CaHBr (P4/nmm) by derived from diffusion Monte Carlo on cohesion (with LDA's fixed nodes, against r²SCAN+rVV10) → decrease in E_coh on going to DMC 0.12 eV atom⁻¹
rhombohedral Se (R-3) by derived from diffusion Monte Carlo on cohesion (with LDA's fixed nodes, against r²SCAN+rVV10) → decrease in E_coh on going to DMC 0.23 eV atom⁻¹
orthorhombic Br (Cmce) by derived from diffusion Monte Carlo on cohesion (with LDA's fixed nodes, against r²SCAN+rVV10) → decrease in E_coh on going to DMC 0.13 eV atom⁻¹
rhombohedral Br1 K1 O3 (R3m) by derived from diffusion Monte Carlo on cohesion (with LDA's fixed nodes, against r²SCAN+rVV10) → decrease in E_coh on going to DMC 0.20 eV atom⁻¹